{"formula": "Ga5Al2P4Sb3", "sg": "Cm", "xc": "r2SCAN meta-GGA", "lattice constant a [Å]": 7.050, "lattice constant b [Å]": 4.071, "lattice constant c [Å]": 23.50}
{"formula": "CdHg2S3 (100)", "sg": "Cmc21", "case": "6.2 Å film", "xc": "DFT (PBEsol)", "ionization potential [eV]": 5.96}